Calculations on one Na atom on free-standing monolayer 1T-SnS2 with one S vacancy in the upper face (at the transition state for passing through) with r2SCAN+rVV10 (remark: the spin state depends on the k-mesh) yield a Hirshfeld moment of Na of 0.01 μB and a net spin moment of 1 μB.